First-principles data

crystal	space group	theory	density of states within about 0.4 eV of the Fermi energy [states/eV per atom]	E_mix (ref. Hf₃TiSe₈ and Zr₃TiSe₈, both R3̄m) [meV per atom]
HfZr₂TiSe₈	#12	rev-vdW-DF2	0.199	0.304